Calculations on AgTaSc (space group #129) with hybrid DFT (HSE06) yield a density of electronic states g(E) within roughly 0.2 eV on either side of the Fermi level of 0.434 states/eV per atom.
Calculations on AlIn3SbP3 (space group #25) (at the lattice parameters of In3AlAsP3) with hybrid DFT (HSE06) (remark: without LO-TO splitting) yield a top zone-centre optical mode of 433 cm^-1.
Calculations on TaLaBa2O6 (space group #148) ((0001) biaxial strain, ε = -1%) with DFT (r2SCAN) yield a strain perpendicular to the (0001) plane of 1.129 %.
Calculations on NiCaSi2 (space group #194) with DFT (r2SCAN) yield a density of electronic states g(E) within roughly 0.2 eV on either side of the Fermi level of 0.293 states/eV per atom.